[LAK on r2SCAN geometries] amorphous phase of In-Ga-Zn-O with 2:2:1 cation stoichiometry, O atom (bonded to 3 In and 1 Ga; to 2 In and 1 Ga without the defect; 3.49 Å from the defect) at interstitial H (charge +1; as a hydroxyl; nearest metals Zn at 2.3 Å, In at 2.5 Å, Zn at 2.6 Å, In at 2.6 Å and In at 2.8 Å) (remark: such values missed their lab check; a learned potential made the glass): ¹⁷O C_Q = -3.42 MHz
[DFT-r2SCAN] amorphous InGaZnO4 (cooled at 3 K/ps), O atom (bonded to 3 In and 1 Zn at 1.95 to 2.21 Å), defect-free, quenched sample 5 (remark: such values missed their lab check; a learned potential made the glass): ¹⁷O C_Q = -1.84 MHz, η (EFG) = 0.56
[r2SCAN with semicore states] amorphous phase of In-Ga-Zn-O with 1:1:2 cation stoichiometry, O atom (bonded to 1 In and 3 Zn at 2.00 to 2.12 Å), defect-free quenched configuration #2 (remark: such values missed their lab check; a learned potential made the glass): ¹⁷O C_Q = 4.44 MHz
[LAK on r2SCAN geometries] amorphous phase of In-Ga-Zn-O with 1:3:6 cation stoichiometry, O atom (bonded to 1 Ga and 3 Zn; 2.64 Å from the defect) at interstitial H (charge -1; as a hydroxyl; nearest metals Zn at 2.4 Å, Zn at 2.4 Å, Zn at 2.6 Å, Zn at 2.7 Å and In at 2.7 Å) (remark: such values missed their lab check; a learned potential made the glass; it may ionize in a larger cell; metals trap two of the electrons, and in HSE06 such forms are almost never as stable as charge +1): ¹⁷O C_Q = 1.96 MHz
[DFT-r2SCAN] a-Ga2O3, O atom (bonded to 3 Ga; 2.68 Å from the defect) at interstitial H (charge -1; as a hydroxyl; nearest metals Ga at 2.4 Å, Ga at 2.5 Å, Ga at 2.5 Å, Ga at 2.6 Å and Ga at 2.7 Å) (remark: such values missed their lab check; a learned potential made the glass; metals trap two of the electrons, and in HSE06 such forms are almost never as stable as charge +1; includes a lasting rearrangement of the glass): ¹⁷O C_Q = 5.41 MHz, η (EFG) = 0.76
[DFT-r2SCAN] amorphous In-Ga oxide (In:Ga = 1:1), O atom (bonded to 2 In and 1 Ga; 2.85 Å from the defect) at an O vacancy (charge 0; the missing O was bonded to 1 In and 2 Ga; nearest metals Ga at 1.4 Å, Ga at 1.6 Å, In at 2.6 Å, In at 3.8 Å and In at 3.9 Å) (remark: such values missed their lab check; a learned potential made the glass): ¹⁷O C_Q = 4.30 MHz, η (EFG) = 0.46
[HSE06 on r2SCAN geometries] amorphous In-Ga-Zn oxide (In:Ga:Zn = 3:1:1), O atom (neighbours Ga at 1.85 Å (which has 4 O), Ga at 1.88 Å (4 O), Zn at 1.93 Å (4 O); 2.44 Å from the defect) at interstitial H (charge -1; as H on metal; nearest metals In at 1.8 Å, Ga at 1.8 Å, In at 3.1 Å, Ga at 3.1 Å and In at 3.4 Å) (remark: such values missed their lab check; a learned potential made the glass; usually not the lowest form at this charge): ¹⁷O C_Q = 4.94 MHz, η (EFG) = 0.05
[HSE06 on r2SCAN geometries] amorphous phase of In-Ga-Zn-O with 2:1:2 cation stoichiometry, O atom (bonded to 2 In and 2 Zn; 3.01 Å from the defect) at interstitial H (charge +1; as a hydroxyl; nearest metals Zn at 2.5 Å, Zn at 2.6 Å, In at 2.8 Å, Zn at 2.9 Å and Zn at 3.0 Å) (remark: such values missed their lab check; a learned potential made the glass): ¹⁷O C_Q = 3.57 MHz
[HSE06 on r2SCAN geometries] amorphous phase of In-Ga-Zn-O with 2:1:1 cation stoichiometry, O atom (bonded to 3 In; 3.49 Å from the defect) at an O vacancy (charge 0; the missing O was bonded to 2 In and 1 Ga; nearest metals In at 1.6 Å, In at 1.8 Å, In at 2.7 Å, Ga at 2.8 Å and Ga at 3.4 Å) (remark: such values missed their lab check; a learned potential made the glass): ¹⁷O C_Q = 4.52 MHz
[LAK on r2SCAN geometries] a-In-Zn-O (cation ratio In:Zn = 5:1), O atom (bonded to 3 In and 1 Zn; 2.97 Å from the defect) at an O vacancy (charge 0; the missing O was bonded to 4 In; nearest metals In at 2.0 Å, In at 2.1 Å, In at 2.3 Å, In at 2.4 Å and In at 3.5 Å) (remark: such values missed their lab check; a learned potential made the glass; it may ionize in a larger cell): ¹⁷O C_Q = -2.49 MHz
[HSE06 on r2SCAN geometries] amorphous In-Ga-Zn oxide (In:Ga:Zn = 4:2:3), O atom (bonded to 1 In, 1 Ga and 2 Zn; 3.97 Å from the defect) at interstitial H (charge -1; as a hydroxyl; nearest metals Zn at 2.4 Å, Zn at 2.4 Å, Ga at 2.5 Å, Zn at 2.6 Å and Ga at 2.8 Å) (remark: such values missed their lab check; a learned potential made the glass; it may ionize in a larger cell; metals trap two of the electrons, and in HSE06 such forms are almost never as stable as charge +1): ¹⁷O C_Q = -2.63 MHz
[DFT-r2SCAN] amorphous phase of In-Ga-Zn-O with 10:1:1 cation stoichiometry, O atom (bonded to 3 In and 1 Zn; 3.12 Å from the defect) at an O vacancy holding two H (charge 0; as two H on metals; the missing O was bonded to 2 In, 1 Ga and 1 Zn; nearest metals Ga at 2.2 Å, Zn at 2.2 Å, In at 2.2 Å, In at 2.3 Å and In at 3.6 Å) (remark: such values missed their lab check; a learned potential made the glass): ¹⁷O C_Q = -1.23 MHz, η (EFG) = 0.80